Relaxed structures from a DFT study of a Si vacancy near the interface of SiO2 on 4H-SiC(1-100)

They can include metastable forms and reference structures, such as a clean host or a free molecule. Learned potentials proposed many of the starting structures, and made any amorphous part.

A periodic cell (C160H8O138Si223, charge -2, net moment 2 μB), relaxed in HSE06:
529
Lattice="12.3112 10.0772 0 -12.3112 10.0772 0 -0.1149 0.7693 25.09" pbc="T T T"
Si -4.676 5.167 0.202
C -4.539 7.07 0.214
C 7.767 7.067 0.224
C -7.691 7.192 0.17
C 1.512 7.197 0.23
C 4.618 7.496 0.163
H -9.258 10.04 0.195
H 3.034 10.034 0.202
Si -4.748 15.236 0.233
Si 4.538 15.359 0.191
Si 1.554 5.29 0.259
Si 1.487 15.373 0.336
C 1.502 17.261 0.255
Si -1.538 5.144 0.359
C -1.557 7.037 0.372
Si -1.564 15.219 0.378
C -1.563 17.112 0.377
Si 3.076 2.808 1.071
C -3.145 4.545 1.139
Si -9.242 7.767 1.143
Si -6.133 7.775 1.071
Si 3.07 7.757 1.133
Si 6.179 7.77 1.065
Si 3.037 12.863 1.141
C 6.086 14.662 1.071
Si -3.103 2.701 1.243
Si 0.02 2.659 1.161
C 0.015 4.542 1.162
Si -3.081 7.756 1.209
Si -0.005 7.756 1.175
Si 9.217 7.75 1.212
C -9.251 9.628 1.214
C -6.127 9.649 1.186
C -3.105 9.646 1.204
C -0.067 9.641 1.213
C 3.041 9.646 1.23
C 6.19 9.683 1.17
C 9.207 9.655 1.199
Si -0.011 12.732 1.181
Si -6.206 12.811 1.164
Si 6.116 12.779 1.164
C -6.129 14.614 1.2
C -3.143 14.624 1.155
C 0.002 14.618 1.194
C 3.046 14.757 1.2
Si -0.026 17.838 1.19
C -0.062 19.713 1.208
C 2.909 4.619 1.296
Si -3.127 12.784 1.254
C 1.554 2.08 2.029
Si -10.796 10.28 2.048
Si -7.702 10.294 2.034
Si 4.606 10.28 2.027
C -7.746 12.174 2.019
C 1.537 12.173 2.049
C 4.565 12.186 2.017
C -1.545 2.085 2.081
Si -4.63 10.269 2.111
Si -1.577 10.265 2.111
Si 1.504 10.278 2.059
Si 7.68 10.278 2.1
Si 10.74 10.268 2.104
C -4.655 12.143 2.099
C -1.556 12.159 2.093
C 7.655 12.175 2.087
Si -6.189 5.222 2.887
Si -3.114 5.213 2.921
Si 0.002 5.198 2.935
Si 6.123 5.209 2.873
C -6.151 7.118 2.87
C -0.01 7.103 2.942
C 3.069 7.144 2.931
C 6.162 7.125 2.872
Si -3.131 15.284 2.932
C 3.065 17.217 2.931
Si 3.073 5.255 2.965
C -3.092 7.108 2.96
Si -0.022 15.28 2.961
Si 3.056 15.332 2.96
C -3.093 17.186 2.966
C -0.016 17.18 2.953
Si -1.55 2.707 3.835
Si 1.534 2.712 3.802
C -4.654 4.599 3.811
C -1.565 4.595 3.816
C 4.6 4.605 3.838
Si -4.635 7.737 3.82
Si -1.546 7.731 3.835
Si 1.529 7.745 3.822
Si 7.669 7.735 3.816
Si -7.696 7.758 3.79
Si 4.62 7.751 3.782
C -10.799 9.635 3.831
C -7.704 9.641 3.817
C 1.508 9.638 3.837
C 4.608 9.646 3.814
Si -7.729 12.796 3.792
Si -4.648 12.794 3.838
Si -1.561 12.784 3.846
Si 1.522 12.788 3.825
Si 4.582 12.789 3.804
Si 7.668 12.788 3.838
C -1.571 14.67 3.834
C 4.596 14.68 3.816
Si -1.557 17.811 3.841
Si 1.522 17.828 3.828
C 1.519 4.601 3.868
C -4.631 9.619 3.866
C -1.564 9.62 3.868
C 7.682 9.629 3.857
C 10.749 9.623 3.863
C -4.647 14.679 3.853
C 1.523 14.677 3.855
Si -0.018 0.189 4.721
C -0.013 2.085 4.712
Si -9.252 10.268 4.699
Si -6.177 10.271 4.712
Si -3.097 10.262 4.74
Si -0.021 10.263 4.728
Si 3.059 10.262 4.699
Si 6.135 10.266 4.708
Si 9.216 10.263 4.734
C -9.256 12.16 4.705
C -6.189 12.16 4.701
C -3.098 12.157 4.734
C -0.019 12.161 4.722
C 3.054 12.161 4.706
C 6.124 12.162 4.696
C 9.216 12.161 4.723
Si -4.642 5.228 5.588
Si -1.562 5.226 5.592
Si 1.511 5.226 5.623
Si 4.599 5.228 5.589
C -7.705 7.125 5.58
C -4.635 7.118 5.599
C -1.556 7.117 5.613
C 1.518 7.123 5.615
C 4.606 7.128 5.582
C 7.677 7.123 5.603
Si -4.638 15.304 5.602
Si -1.567 15.304 5.604
Si 1.513 15.307 5.622
Si 4.596 15.307 5.587
C -1.556 17.195 5.619
C 1.519 17.2 5.615
Si -3.092 2.708 6.489
Si -0.025 2.709 6.478
C -3.098 4.597 6.483
C -0.04 4.598 6.507
C 3.058 4.599 6.507
Si -9.246 7.746 6.482
Si -6.17 7.749 6.474
Si -3.094 7.745 6.489
Si -0.023 7.743 6.501
Si 3.067 7.742 6.48
Si 6.14 7.746 6.473
C -9.257 9.633 6.483
C -6.173 9.634 6.487
C -3.09 9.632 6.512
C -0.025 9.632 6.505
C 3.053 9.633 6.483
C 6.138 9.636 6.484
C 9.222 9.635 6.507
Si -9.261 12.787 6.466
Si -6.18 12.786 6.457
Si -3.094 12.786 6.496
Si -0.029 12.786 6.487
Si 3.049 12.784 6.471
Si 6.132 12.783 6.457
C -6.182 14.673 6.482
C -3.092 14.675 6.504
C -0.034 14.676 6.507
C 3.06 14.675 6.501
C 6.128 14.671 6.468
Si -3.098 17.823 6.491
Si -0.025 17.822 6.503
C -0.022 19.71 6.5
C -7.717 12.157 7.329
C 4.595 12.157 7.327
C -1.552 2.09 7.396
C 1.503 2.082 7.358
Si -10.797 10.265 7.371
Si -7.716 10.264 7.351
Si -4.633 10.267 7.37
Si -1.553 10.268 7.397
Si 1.513 10.263 7.373
Si 4.595 10.261 7.35
Si 7.678 10.266 7.365
Si 10.759 10.269 7.391
C -4.641 12.159 7.358
C -1.553 12.167 7.404
C 1.504 12.158 7.36
C 7.672 12.16 7.352
C -6.162 7.118 8.246
C 6.148 7.119 8.248
Si -6.184 15.303 8.237
Si 6.127 15.304 8.231
Si -3.097 5.23 8.258
Si -0.048 5.227 8.28
Si 3.057 5.224 8.281
C -3.095 7.122 8.269
C -0.035 7.12 8.291
C 3.065 7.119 8.273
Si -3.095 15.308 8.269
Si -0.046 15.305 8.284
Si 3.058 15.302 8.281
C -3.095 17.201 8.272
C -0.033 17.197 8.291
C 3.066 17.196 8.273
Si 1.491 2.699 9.12
C -4.65 4.597 9.094
Si -7.685 7.734 9.139
Si 1.516 7.744 9.149
Si 4.625 7.732 9.138
Si 7.678 7.75 9.146
Si -4.631 7.75 9.147
C -7.711 9.617 9.12
C -4.625 9.635 9.145
C 4.6 9.617 9.119
C 7.685 9.636 9.139
Si -7.715 12.784 9.074
Si -4.643 12.787 9.118
Si 1.491 12.776 9.123
Si 4.598 12.783 9.073
Si 7.669 12.787 9.114
C -4.65 14.675 9.103
Si -1.554 2.715 9.179
C -1.582 4.607 9.212
C 1.491 4.589 9.15
C 4.611 4.596 9.172
Si -1.577 7.75 9.181
C -10.805 9.631 9.153
C -1.55 9.639 9.178
C 1.505 9.631 9.156
C 10.762 9.64 9.173
Si -1.555 12.792 9.185
C -1.578 14.684 9.221
C 1.494 14.666 9.152
C 4.613 14.673 9.166
Si -1.576 17.827 9.181
Si 1.517 17.822 9.15
C -9.255 12.124 9.907
C 3.058 12.124 9.907
Si -9.247 10.229 10.002
Si 3.064 10.227 10.002
Si -6.179 10.266 9.986
Si -3.09 10.277 10.042
Si 6.133 10.265 9.983
Si 9.22 10.276 10.034
C -6.199 12.148 9.954
C 6.114 12.148 9.951
C -3.111 12.159 10.02
C 9.2 12.159 10.014
C -0.011 2.098 10.103
Si -0.019 10.271 10.082
C -0.009 12.176 10.107
Si -0.018 20.349 10.076
Si -4.66 5.235 10.836
Si -4.661 15.313 10.843
Si 1.481 5.235 10.911
C -7.642 7.114 10.927
C -4.628 7.135 10.933
C 1.518 7.127 10.929
C 4.666 7.114 10.927
C 7.682 7.135 10.93
Si 1.484 15.313 10.914
C 1.521 17.203 10.93
Si 4.648 5.22 10.976
Si -1.595 5.257 11.013
C -1.601 7.152 10.99
Si -1.593 15.335 11.021
Si 4.651 15.298 10.972
C -1.599 17.229 10.99
Si -9.275 12.778 11.6
Si 3.038 12.777 11.6
C 3.031 4.588 11.737
C 6.14 9.68 11.75
Si -6.242 12.754 11.702
Si 6.07 12.753 11.7
C 3.036 14.665 11.736
C -3.192 4.565 11.779
Si 3.11 7.695 11.767
Si -6.133 7.807 11.824
Si -0.03 7.763 11.802
Si 6.176 7.806 11.819
C -9.234 9.569 11.787
C 3.076 9.569 11.788
C -6.171 9.68 11.754
C -3.087 9.698 11.833
C 9.221 9.697 11.823
Si -3.101 12.766 11.787
Si 9.211 12.763 11.783
C -3.192 14.645 11.788
C 6.209 14.626 11.846
Si -0.029 17.838 11.803
Si 3.113 17.773 11.767
Si -0.013 2.752 11.914
C -0.048 4.649 11.921
Si -3.136 7.822 11.867
C -0.017 9.627 11.881
Si -0.011 12.83 11.917
C -6.104 14.627 11.851
C -0.044 14.726 11.928
Si -3.137 17.899 11.86
C -0.016 19.702 11.874
C 1.615 2.052 12.642
Si -7.718 10.283 12.64
Si 4.595 10.28 12.638
C 1.616 12.13 12.643
C -7.796 12.172 12.582
C -4.707 12.2 12.627
C 4.517 12.17 12.581
C 7.605 12.199 12.624
C -1.575 2.085 12.704
Si -10.741 10.224 12.678
Si 1.572 10.224 12.682
Si -4.661 10.335 12.659
Si 7.65 10.333 12.655
C -1.574 12.166 12.708
Si -1.548 10.294 12.786
Si 10.761 10.289 12.772
O -3.618 4.942 13.132
O -3.621 15.015 13.143
O 3.274 6.922 13.22
O 3.284 17 13.22
O -0.078 7.103 13.303
O -0.075 17.177 13.304
Si 2.976 5.334 13.438
O 6.383 7.504 13.447
Si 2.988 15.412 13.437
O -5.924 7.509 13.453
O -3.341 7.571 13.499
Si -5.164 14.519 13.512
Si 7.153 14.522 13.506
O -3.342 17.644 13.49
Si 0.071 5.507 13.605
Si 0.082 15.584 13.613
H -1.641 2.47 13.73
H -1.64 12.555 13.732
O 2.118 2.524 13.924
O 2.121 12.607 13.923
O -4.999 12.907 13.867
O 7.316 12.911 13.863
H -7.679 9.832 14.046
H 4.637 9.831 14.044
Si -8.555 12.857 14.114
Si 3.76 12.856 14.111
O 1.551 5.247 14.18
O -10.588 9.721 14.21
O -4.701 9.732 14.175
O 1.731 9.729 14.216
O 7.61 9.726 14.169
O 1.565 15.328 14.184
O 3.985 4.405 14.315
Si -4.654 8.106 14.325
Si 7.655 8.099 14.315
O 10.806 9.806 14.337
O 3.998 14.48 14.313
O -1.493 9.839 14.362
O -5.681 5.114 14.844
O -0.946 5.098 14.788
O -5.703 15.181 14.845
O -0.915 15.17 14.814
O -8.124 12.169 15.482
O 4.178 12.163 15.481
O 2.793 7.754 15.732
Si 1.763 9.011 15.66
O 2.776 17.824 15.739
Si 1.749 19.084 15.655
O -4.657 7.835 15.918
O 7.654 7.816 15.903
Si -1.128 9.422 15.89
O 0.226 18.598 15.941
Si -1.137 19.482 15.865
O 0.236 8.54 15.951
Si -1.007 4.678 16.349
O -1.328 3.094 16.411
O -7.261 6.412 16.43
O 5.075 6.426 16.446
Si -0.975 14.759 16.378
Si -6.225 15.24 16.371
Si 6.084 15.243 16.36
O -1.287 13.174 16.455
O -2.357 8.683 16.6
O -2.36 18.751 16.593
O -10.041 10.102 16.741
O 2.284 10.102 16.749
O 11.514 10.704 16.731
Si -8.34 7.531 16.824
Si 3.982 7.537 16.828
O -0.805 10.702 16.799
Si -8.152 12.92 16.919
Si 4.186 12.912 16.916
O 5.471 13.865 16.94
O -6.879 13.887 16.965
O 2.886 3.813 17.093
O 0.412 4.921 17.114
O -2.224 5.431 17.077
O -7.701 9.027 17.079
O 4.623 9.033 17.08
O 2.947 13.928 17.114
O -2.19 15.517 17.1
O -4.924 5.296 17.25
Si 8.496 8.349 17.221
Si -3.807 8.359 17.237
O 0.447 15.003 17.152
O -4.892 15.324 17.227
Si -0.687 2.03 17.448
Si -0.62 12.114 17.48
Si -8.734 10.149 17.711
Si 3.59 10.144 17.724
O 0.929 12.5 17.722
O 0.84 2.434 17.77
Si 1.474 3.925 17.86
O 7.762 9.636 17.925
O -8.143 11.643 17.919
O 4.179 11.644 17.924
Si 1.525 13.999 17.858
Si -3.546 5.53 18.004
O -4.537 9.642 17.962
Si -3.533 15.599 18.004
O 3.243 7.114 18.203
O 3.252 17.184 18.214
O -3.644 7.141 18.327
O -3.658 17.21 18.312
O -1.449 2.069 18.859
O -1.283 12.225 18.936
O -3.493 4.357 19.137
O -3.46 14.439 19.145
O -9.136 9.596 19.177
O 3.192 9.59 19.187
O 1.753 4.375 19.369
O 1.797 14.403 19.393
Si -4.316 10.211 19.506
Si 7.959 10.19 19.477
Si -8.998 8.021 19.555
Si 3.311 8.004 19.562
O -2.749 9.796 19.642
O 9.523 9.759 19.636
O 7.797 11.856 19.738
O -4.448 11.868 19.785
O 4.781 7.749 20.151
O -7.527 7.778 20.159
Si -3.794 13.341 20.33
Si 8.463 13.314 20.295
O 2.029 7.627 20.425
O -0.649 8.175 20.369
O 6.954 9.298 20.415
O 2.046 17.702 20.441
O -0.654 18.232 20.375
Si -1.156 2.137 20.457
O -5.332 9.317 20.456
Si -1.058 12.252 20.542
O 0.018 3.131 20.833
Si -1.665 9.383 20.768
Si -1.695 19.44 20.756
Si 1.11 4.321 20.868
Si 1.192 14.42 20.894
O 11.472 10.72 21.002
O 0.173 13.174 21.023
O -2.526 2.732 21.07
O 0.338 5.755 21.056
Si 0.587 7.348 21.083
Si -6.23 8.077 21.074
Si 6.064 8.064 21.077
O -0.813 10.737 21.058
O -2.435 12.887 21.089
O 0.387 15.823 21.069
Si 0.59 17.433 21.082
O -5.412 6.684 21.248
O 6.901 6.694 21.279
O -4.563 14.271 21.435
O 7.719 14.269 21.418
O 2.188 3.928 21.967
O -2.665 8.98 21.962
O 9.647 8.97 21.972
O 2.42 14.226 21.965
Si -4.544 5.651 22.167
Si -4.57 15.724 22.206
O -3.105 6.43 22.341
O -3.111 16.501 22.35
O -6.838 8.362 22.532
O 5.486 8.476 22.504
O 0.625 7.936 22.571
O 0.639 17.98 22.584
Si -2.955 7.886 23.081
O -9.369 8.978 23.143
O 2.929 9.069 23.081
Si -2.966 17.949 23.09
O 4.151 5.356 23.157
Si 2.863 4.547 23.358
Si 2.741 14.589 23.514
Si 1.427 8.817 23.643
Si -7.831 8.948 23.64
Si 4.465 9.051 23.587
O -5.006 5.473 23.724
O -11.549 10.297 23.698
O 0.757 10.32 23.7
O 4.97 10.624 23.697
Si 1.413 18.874 23.665
O -7.325 10.498 23.773
O -4.967 15.523 23.759
O 4.092 15.498 23.771
O 1.528 5.435 23.876
O -4.325 8.227 23.924
O 7.989 8.235 23.94
O 10.5 10.942 23.913
O -4.652 10.972 23.893
O -1.815 10.951 23.921
O 7.661 10.996 23.879
O 1.461 15.504 23.927
H -1.633 5.504 24.036
O -1.681 8.11 24.055
H -1.615 15.573 24.057
O -1.679 18.176 24.058
O 2.916 3.314 24.549
Si -0.322 1.041 24.583
Si -0.326 11.121 24.591
Si -6.125 11.213 24.591
Si 6.184 11.231 24.563
Si -3.235 11.29 24.635
Si 9.081 11.286 24.625
O 2.86 13.346 24.585
O -0.093 2.651 24.781
O -0.089 12.739 24.793
O -6.314 12.804 24.792
O 5.998 12.843 24.77
O -3.214 12.904 24.847
O 9.098 12.906 24.836
